First-principles data

Calculations on MgO (Fm-3m, #225) (+1.6% uniaxial strain along [110], other dimensions held) with PBEsol yield a computed band gap of 4.40 eV. When unstrained MgO (rocksalt, Fm-3m) is measured, the band gap is 7.5 eV (direct).

With HSE06, we obtain for CaSn2 (P2_1/m, #11) a computed band gap of 0.00 eV.